Formula & Theory & Remark & Point-defect segregation energy from bulk TaN (negative if exothermic) [eV] \\
\hline
interstitial Cu diffusion along the (10-12) twin boundary in WC-type TaN & DFT-PBEsol & not checked against measurements & -5.06 \\